At the DFT-r2SCAN level, the point defect V_W in 2H-tungsten diselenide [P6_3/mmc] (2H polytype, at the measured lattice, charge 0, atom: Se with 2 W at 2.45 to 2.55 Å, 2.5 Å from the defect) (remark: the ground state's spin is unsure) shows a QTAIM atomic charge of Se in the ground state of -0.48 e and a Bader charge difference Δq of Se (defective minus pristine crystal) of 0.06 e.